formula & space group & case & method & remark & E$_{form}$ [eV/atom] & experiment \\
\hline
alpha-PtTi & - & - & DFT-PBE & doubtful: it includes the strain energy of another functional's geometry & -0.91 & - \\
ordered W$_{0.5}$Mo$_{0.5}$Te$_{2}$ & Pmmn, No. 59 & ultrathin sheet, 1 layer & DFT-PBE & doubtful: it includes the strain energy of another functional's geometry & -0.11 & - \\
ordered AlSb$_{0.75}$As$_{0.25}$ & P$\bar{4}$3m, No. 215 & - & PET-MAD-S 1.6 (machine-learned potential) & - & -0.33 & - \\
VNbO4 & I41md & - & LAK & doubtful: it includes the strain energy of another functional's geometry & -2.82 & - \\
GaInO$_{3}$ & R32, No. 155 & - & PBEsol+D3(BJ) & doubtful: it includes the strain energy of another functional's geometry & -1.81 & - \\
Bi$_{3}$MgLi$_{4}$ & I4/mmm, No. 139 & - & DFT-PBE & - & -0.33 & - \\
ordered In$_{0.5}$Ga$_{0.5}$S$_{0.25}$Se$_{0.75}$ & P3m1, No. 156 & - & PBE+D3 & doubtful: it includes the strain energy of another functional's geometry & -0.58 & - \\
PtCu$_{4}$Ca & P$\bar{6}$m2, No. 187 & - & revPBE & - & -0.30 & - \\
CrGeTe$_{2}$ & Pnnm, No. 58 & - & DFT-PBE & - & 0.00 & - \\
Ge$_{2}$Sc$_{2}$Te$_{5}$ & Cm, No. 8 & - & PET-MAD-S 1.6 (machine-learned potential) & - & -0.78 & - \\
ordered Sc$_{0.5}$Al$_{0.25}$In$_{0.25}$N & Cm, No. 8 & - & DFT-PBEsol & - & -1.46 & - \\
TaNbSe8 & P422 & - & PBE+SOC & doubtful: it includes the strain energy of another functional's geometry & -0.51 & - \\
AlSc$_{2}$N$_{3}$ & Immm, No. 71 & - & DFT-PBEsol & doubtful: it includes the strain energy of another functional's geometry & -1.76 & - \\
AlSr$_{3}$N$_{3}$ & P6$_{3}$/m, No. 176 & - & DFT-r2SCAN & doubtful: it includes the strain energy of another functional's geometry & -1.01 & - \\
ordered Ga$_{0.5}$Al$_{0.5}$As$_{0.5}$Sb$_{0.5}$ & Pm, No. 6 & - & PBEsol+D3(BJ) & doubtful: it includes the strain energy of another functional's geometry & -0.15 & - \\
BiPbTi$_{2}$O$_{6}$ & R3, No. 146 & ultrathin sheet, 1 layer & DFT (LDA) & doubtful: it includes the strain energy of another functional's geometry & -2.43 & - \\
Al$_{5}$Ni & C2/m, No. 12 & - & DFT-r2SCAN & doubtful: it includes the strain energy of another functional's geometry & -0.15 & - \\
W$_{2}$Hf$_{2}$N$_{5}$ & C2/m, No. 12 & - & DFT-PBEsol & - & -1.14 & - \\
molybdenum monocarbide & F$\bar{4}$3m, No. 216 & - & DFT-PBEsol & - & 0.46 & MoC (phase not stated): formation enthalpy = -2 kcal/mol (298 K) \\
BeZnCdTe3 & Cc & - & DFT-PBE & doubtful: it includes the strain energy of another functional's geometry & -0.40 & - \\
tin dioxide & P6$_{2}$22, No. 180 & - & DFT-PBEsol & - & -1.29 & SnO2 (tetragonal, P42/mnm): formation enthalpy = -577.63 kJ/mol (298 K) \\
ZnTi$_{2}$Si & Pmmm, No. 47 & - & DFT-PBEsol & - & -0.49 & - \\
ordered InP$_{0.5}$Sb$_{0.5}$ & R$\bar{3}$m, No. 166 & - & DFT-PBE & - & 0.02 & - \\
SnSi2 & I-4m2 & - & PET-OMAD-S (machine-learned potential) & - & 0.13 & - \\